r2SCAN on HSE06 geometries predicts that vanadium at the Al position in α-aluminium oxide (space group R3̄c, rhombohedral) (charge +1, spin 1/2, about C1 symmetry, nucleus: O with 3 Al at 1.87 to 2.00 Å and 1 V at 1.91 Å, 1.91 Å from the atom with the most spin) (remark: in a test radical the isotropic part was over 25% off the all-electron value) has an isotropic ¹⁷O hyperfine coupling a of -1.95 MHz and an axial ¹⁷O hyperfine coupling b (A∥ = a + 2b) of -6.14 MHz.

r2SCAN on HSE06 geometries predicts that Pb on Hf's site in monoclinic HfO2 (space group P21/c) (charge -1, spin 1/2, about C1 symmetry, nucleus: O with 2 Hf at 2.02 to 2.04 Å and 1 Pb at 2.29 Å, 2.29 Å from the atom with the most spin) (remark: this charge is never the stable one; in a test radical the isotropic part was over 25% off the all-electron value) has an isotropic ¹⁷O hyperfine coupling a of -24.3 MHz and an axial ¹⁷O hyperfine coupling b (A∥ = a + 2b) of -10.2 MHz.